Simulation summary

transition-state theory on HSE06-D3(BJ)//r2SCAN+rVV10 gives the reaction Ru(dmpd)* + H2 → RuH(dmpd)* + H* (with that H on an atom that held the fragment) on a-Ta<sub>2</sub>O<sub>5</sub>:OH (4.7 per nm²) with O-Ru(dmpd)* from the O-H* + Ru(dmpd)2 → O-Ru(dmpd)* + Hdmpd step (1.27 nm² periodic slab, gas held at 10 Pa) (remark: not checked against measurements; a lower path may exist; an unconfirmed saddle; one patch of a glass that a learned potential made; the adsorbed and transition states count from slightly different forms of the surface; the precursor's own reaction is doubtful; the product can fall back, so it assumes a further step that takes 1 s; the slab has a lower form; with estimated vibrations) a log10 of the site-normalized net reaction rate in s⁻¹ at 150 °C, with competing channels neglected of -18.9, a log10 of the site-normalized net reaction rate in s⁻¹ at 250 °C, with competing channels neglected of -17.2, a log10 of the site-normalized net reaction rate in s⁻¹ at 350 °C, with competing channels neglected of -16.1 and a log10 of the site-normalized net reaction rate in s⁻¹ at 450 °C, with competing channels neglected of -15.2.

r2SCAN+rVV10 gives the reaction Mo(NtBu)2(NMe2)* + H2 → MoH(NtBu)(NHtBu)(NMe2)* (with further changes of bonds) on amorphous TiO<sub>2</sub> slab with a surface OH density of 4.1 nm⁻² after a single ligand exchange between (NtBu)2(NMe2)2Mo and O-H* giving O-Mo(NtBu)2(NMe2)* and Me2NH (cell footprint 1.46 nm²) (remark: one patch of a glass that a learned potential made; other bonds change too; the precursor's own reaction is doubtful) a d<sub>TS</sub>(H–N) of the bond formed in the reaction of 1.34 Å, a d<sub>TS</sub>(Mo–H) of the bond formed in the reaction of 1.80 Å, a transition-state distance of the cleaved H-H bond of 1.13 Å and a lower bound on the magnitude of the imaginary vibrational frequency at the transition state of 1162 cm-1.

RPBE//r2SCAN+rVV10 gives the reaction O-H* + HfCp2Cl2 → O-Hf(C5H5)2Cl* + HCl (HfCp2Cl2 = dichlorobis(cyclopentadienyl)hafnium) on disordered RuO<sub>2</sub>/Ru(0001) with 3.8 OH nm⁻², a stand-in for ruthenium's native oxide (cell footprint 1.57 nm²) (remark: not checked against measurements; its electronic state is in doubt; one patch of a glass that a learned potential made) an energy of the adsorbed products relative to the separated reactants of 1.15 eV, a net reaction energy with reactants and products at infinite separation of 1.22 eV and an energy cost of desorbing the volatile by-product of 0.07 eV.

transition-state theory on rev-vdW-DF2//r2SCAN+rVV10 gives bis(ethylcyclopentadienyl)ruthenium adsorbed on Co(0001)-(1×1)-H with H in fcc sites (0.84 nm² periodic slab, gas held at 10 Pa) (remark: not checked against measurements; another reaction may be faster; crowded by its periodic images) a base-10 logarithm of the equilibrium fractional coverage of the intact adsorbate at 250 °C, without reactions of -5.2.